r2SCAN+rVV10 gives Nb,N-codoped monoclinic ZrO2 (P21/c) with Nb on 12.5% of cation sites and N on 6.25% of anion sites (no applied stress, one SQS realization with cell contents Zr28Nb4O60N4) an effective coordination number of nitrogen of 3.6 and an average bond distance of N to its bonded neighbors of 2.117 Å.

r2SCAN+rVV10 gives antipolar HfO2 (orthorhombic, Pbca, No. 61) with site occupancies of 6.25% V (cation) and 3.12% N (anion) (no applied stress, one SQS realization with cell contents Hf30V2O62N2) an effective coordination number of nitrogen of 1.0 and an average bond distance of N to its bonded neighbors of 1.627 Å.

r2SCAN+rVV10 predicts that wurtzite-structure AlN containing 16.7 at.% magnesium and 16.7 at.% hafnium relative to total cations (film orientation (0001), +3% biaxial strain, Al32Mg8Hf8N48 simulation cell, one quasi-random structure) has an effective coordination number of nitrogen of 3.8 and an average bond distance of N to its bonded neighbors of 1.963 Å.

r2SCAN+rVV10 gives wurtzite-structure GaN containing 12.5 at.% zinc and 12.5 at.% silicon relative to total cations (no applied stress, one SQS realization with cell contents Ga36Zn6Si6N48) an effective coordination number of nitrogen of 3.8 and an average bond distance of N to its bonded neighbors of 1.911 Å.

r2SCAN+rVV10 predicts that wurtzite-structure AlN containing 12.5 at.% indium and 12.5 at.% lanthanum relative to total cations (no applied stress, one SQS realization with cell contents Al36In6La6N48) has an effective coordination number of nitrogen of 3.5 and an average bond distance of N to its bonded neighbors of 1.936 Å.

r2SCAN+rVV10 gives Al0.75Sc0.25N:Ga (16.7 cat%), layered hexagonal structure with the layers fixed flat (epitaxial constraint: wurtzite-phase (0001), biaxial strain -3%, single quasirandom configuration, Al28Sc12Ga8N48) an effective coordination number of nitrogen of 3.1 and an average bond distance of N to its bonded neighbors of 1.812 Å.

r2SCAN+rVV10 gives rocksalt-structured Al0.75Sc0.25N with substitutional B at a cation fraction of 2.08% (no applied stress, one SQS realization with cell contents Al35Sc12BN48) an effective coordination number of nitrogen of 5.4 and an average bond distance of N to its bonded neighbors of 2.035 Å.

r2SCAN+rVV10 predicts that B1-phase GaN with Ca occupying 8.33% and Ti occupying 8.33% of cation sites (no applied stress, one SQS realization with cell contents Ga40Ca4Ti4N48) has an effective coordination number of nitrogen of 5.6 and an average bond distance of N to its bonded neighbors of 2.118 Å.

r2SCAN+rVV10 gives w-Al0.83Sc0.17N:Gd with Gd at 2.08% of cation sites (no applied stress, one SQS realization with cell contents Al39Sc8GdN48) an effective coordination number of nitrogen of 3.8 and an average bond distance of N to its bonded neighbors of 1.921 Å.

r2SCAN+rVV10 predicts that sphalerite-type Al0.67Sc0.33N with Ti occupying 12.5% of the cation sublattice and compensating vacancies occupying 4.17% of it (no applied stress, one SQS realization with cell contents Al24Sc16Ti6N48) has an effective coordination number of nitrogen of 3.6 and an average bond distance of N to its bonded neighbors of 1.952 Å.

r2SCAN+rVV10 gives rocksalt-structured Ga0.75Sc0.25N with substitutional Gd at a cation fraction of 2.08% (no applied stress, one SQS realization with cell contents Ga35Sc12GdN48) an effective coordination number of nitrogen of 5.9 and an average bond distance of N to its bonded neighbors of 2.146 Å.

r2SCAN+rVV10 predicts that zinc blende GaN co-doped with 4.17% Zn and 2.08% Nb on the cation sites (no applied stress, one SQS realization with cell contents Ga45Zn2NbN48) has an effective coordination number of nitrogen of 4.0 and an average bond distance of N to its bonded neighbors of 1.947 Å.

r2SCAN+rVV10 predicts that zinc blende AlN co-doped with 25% Ca and 12.5% V on the cation sites (no applied stress, one SQS realization with cell contents Al30Ca12V6N48) has an effective coordination number of nitrogen of 3.1 and an average bond distance of N to its bonded neighbors of 1.894 Å.

r2SCAN+rVV10 predicts that wurtzite Al0.75Sc0.25N with Zn on 6.25% of the cation sites and compensating vacancies on 2.08% of the N sites (stress-free, one quasi-random Al33Sc12Zn3N47 cell) has an effective coordination number of nitrogen of 3.8 and an average bond distance of N to its bonded neighbors of 1.931 Å.

r2SCAN+rVV10 gives nonpolar layered hexagonal Al0.75Sc0.25N with its layers held flat and zinc substituting for 8.33% of the cations and oxygen for 8.33% of the anions (no applied stress, one SQS realization with cell contents Al32Sc12Zn4N44O4) an effective coordination number of nitrogen of 4.5, an average bond distance of N to its bonded neighbors of 1.994 Å, an effective coordination number of oxygen of 4.2 and an average bond distance of O to its bonded neighbors of 2.035 Å.

r2SCAN+rVV10 gives wurtzite AlN with Sr on 8.33% of the cation sites and Hf on 8.33% of the cation sites (stress-free, one quasi-random Al40Sr4Hf4N48 cell) an effective coordination number of nitrogen of 3.7 and an average bond distance of N to its bonded neighbors of 1.919 Å.